Calculated properties

* ZrVF6 (Fm-3m, cubic): PET-OMat corrected by r2SCAN thermal expansion anisotropy (α_max − α_min along the cell axes) from 300 K to 800 K in MD with a DFT-corrected potential 0.0 ppm/K